DFT results

Task: estimate the GGA-PBEsol result for Cs$_{4}$Sn$_{3}$PbF$_{12}$ [Im$\bar{3}$m] (remark: doubtful: the cell and its end members may not have kept one structure).
Answer: energy of mixing from CsPbF3 and CsSnF3 in the Pm-3m structure -0.146 meV/atom